Calculations on Fe on Cu's site in Cu (Fm-3m) with PBEsol on r²SCAN geometries (remark: not checked against measurements) yield a solution energy (against bulk Fe) of 0.87 eV. With PBEsol ΔSCF on HSE06 geometries, we obtain for the mean line of the regular Si atoms inside the amorphous SiO2 in a stack of SiO2 layer on the 4H-SiC(11-20) surface (remark: one small model of the interface; includes this model's interface dipole) a core-level Si 2p binding energy (from the valence band maximum of 4H-SiC, calibrated to one measured line) of 102.17 eV. With r2SCAN, we obtain for the metal atom (of those within 4 Å) whose 1s level changes most at an O vacancy (charge +2) in amorphous In-Zn oxide (In:Zn = 1:3) (remark: such values missed their lab check; a learned potential made the glass; some sites include a lasting rearrangement of the glass) a size of the quadrupole coupling C_Q of ⁶⁷Zn (mean over 15 sites where that is Zn) of 37.4 MHz, a size of the quadrupole coupling C_Q of ⁶⁷Zn (lowest of 15 sites where that is Zn) of 14.5 MHz, a size of the quadrupole coupling C_Q of ⁶⁷Zn (highest of 15 sites where that is Zn) of 57.3 MHz, a scatter (1σ) of the size of the quadrupole coupling C_Q of ⁶⁷Zn (over 15 sites where that is Zn) of 16.5 MHz, a size of the quadrupole coupling C_Q of ⁶⁷Zn (mean over the 7 sites where it's bonded to 3 O) of 53.5 MHz and a size of the quadrupole coupling C_Q of ⁶⁷Zn (mean over the 8 sites where it's bonded to 4 O) of 23.2 MHz. With r²SCAN+rVV10, we obtain for bis(ethylbenzene)molybdenum adsorbed on a full inhibitor layer of butanal (bound by butanal → C4H7O* + ½ H2; 5.9 per nm²), less one molecule per cell, on bare Mo(110) (1.54 nm² cell) (remark: not checked against measurements) a molecular adsorption energy (negative if bound) of -0.68 eV. Calculations on dissociative electron capture by As(NH2)3 in the gas phase giving As(NH2)2 + NH2⁻ with B2GP-PLYP-D3(BJ)//ωB97X-D3(BJ) (remark: not checked against measurements) yield a thermochemical threshold energy at 0 K of 2.31 eV. With r2SCAN, we obtain for an O atom (neighbours Ga at 1.80 Å (which has 4 O), Zn at 1.87 Å (4 O), In at 2.20 Å (6 O); 3.53 Å from the defect) at an O vacancy (charge 0; the missing O was bonded to 1 Ga and 2 Zn; nearest metals Zn at 1.8 Å, Zn at 2.4 Å, Ga at 3.5 Å, Zn at 3.6 Å and Zn at 3.6 Å) in amorphous InGaZnO4 (remark: not checked against measurements; a learned potential made the glass; it may ionize in a larger cell; includes a lasting rearrangement of the glass; with the core hole its sign may differ) an initial-state O 1s binding-energy shift (relative to its element's mean in the defect-free film) of -0.51 eV and an initial-state O 1s binding-energy shift (relative to the same atom without the defect) of -0.70 eV. Calculations on a germanium substitutional on nitrogen in wurtzite GaN (P63mc) (charge 0, spin 1/2, about C1 symmetry, nucleus: Ga with 3 N at 1.95 Å and 1 Ge at 2.24 Å, 2.24 Å from the atom with the most spin) with HSE06 (remark: the isotropic part lacks core polarization) yield a principal ⁶⁹Ga hyperfine value (smallest in size) of -64.5 MHz, a principal ⁶⁹Ga hyperfine value (middle in size) of -66.7 MHz and a principal ⁶⁹Ga hyperfine value (largest in size) of -71.5 MHz. Calculations on aniline adsorbed on bare α-quartz SiO2(0001), closed by siloxane bridges (adsorbed as the whole molecule, 0.70 per square nanometre) with CCSD(T)-corrected RPA+rSE//r²SCAN+rVV10 (remark: not checked against measurements) yield an adsorption energy (negative if bound) of -0.43 eV. Calculations on gaseous Pd(O2CH) (name: (formato)palladium) with B2GP-PLYP-D3(BJ)//ωB97X-D3(BJ) (remark: not checked against measurements) yield a vertical ionization energy of 9.54 eV, an adiabatic electron affinity (the anion is rearranged) of 1.69 eV and an anion vertical detachment energy (the anion is rearranged) of 2.22 eV. Calculations on Al-doped monoclinic HfO2 (P21/c) with 6.25% of cation sites doped, charge-compensating O vacancies on 1.56% of O sites and uncompensated O vacancies on a further 3.12% (0 GPa, Hf30Al2O61 quasirandom supercell, single configuration) with r²SCAN+rVV10 yield a density of 9.787 g/cm³ and an effective polar phonon frequency of 351 cm-1. Calculations on O vacancy decorated with 2 F atoms near the amorphous SiO2/amorphous InGaZnO4 interface (6.4 angstroms inside the InGaZnO4 (amorphous) from interface 1) with HISS (remark: one site in one model; shallow levels aren't counted) yield a stable charge across the gap of amorphous InGaZnO4 of 0.00 e. Calculations on CH3CH(CH3)CH3* formation via Ru(CH3CH(CH2)CH3)Cl3* + H* → RuCl3* + CH3CH(CH3)CH3* on the RuAl(100) surface terminated by aluminum with harmonic transition-state theory on optB88-vdW//rev-vdW-DF2 (remark: the same calculation in rev-vdW-DF2 missed its lab check on barriers; a bond is so stretched that an adsorbate may be little more than its pieces) yield a log10 of the backward rate constant in s⁻¹ (300 °C, per site at unit coverages) of 9.7.